{"formula": "MnPdSe4Ti", "sg": "Cm", "case": "at 300 K", "xc": "DFT-r2SCAN", "remark": "metallic, and in good metals electrons carry most of the heat; the lattice part leaves out scattering by electrons, so may be too high", "κph [W/(m·K)]": 1.1, "κ_lat without phonon-isotope scattering [W/(m·K)]": 1.1, "polycrystalline lattice thermal conductivity (100 nm grain size) [W/(m·K)]": 0.92, "lattice thermal diffusivity (D_lat) [mm²/s]": 0.54, "CV per unit volume [MJ/(m³ K)]": 1.96, "heat-capacity-weighted anharmonic phonon linewidth as a percentage of frequency": 4.6}
{"formula": "K2O7Si2Sn2", "sg": "P-3m1", "case": "at 300 K", "xc": "DFT-r2SCAN", "lattice thermal conductivity κL of an individual 100 nm crystallite along the a axis [W/(m·K)]": 3.5, "lattice contribution to the thermal conductivity along b within one grain of size 100 nm [W/(m·K)]": 3.5, "κL along c in a single 100 nm grain [W/(m·K)]": 1.6}